Calculated properties

r2SCAN ΔSCF on r2SCAN+rVV10 geometries gives a surface N atom (bonded to 2 Si, and to Al of the adsorbate; 1.4 Å below the adsorbate-free surface's top heavy atom) beside the adsorbed product of the step N-H* + AlMe3 → N-AlMe2* + CH4 on β-Si3N4(0001) with 6.0 NH2 and 6.0 NH per nm² (coverage 0.67 per nm²) (remark: its lab check passed, but had no case like this; the product may have lower forms) a N 1s core-electron binding energy (CEBE) from the adsorbate-free substrate's vacuum level on a scale anchored to one measured line of 399.84 eV, a binding energy offset of the nitrogen 1s photoemission peak from the substrate's own peak of -0.58 eV, a N 1s XPS shift due to initial-state effects, measured from the substrate's own peak of -0.61 eV and a final-state component of the N 1s CLS (referenced to the substrate line) of 0.03 eV.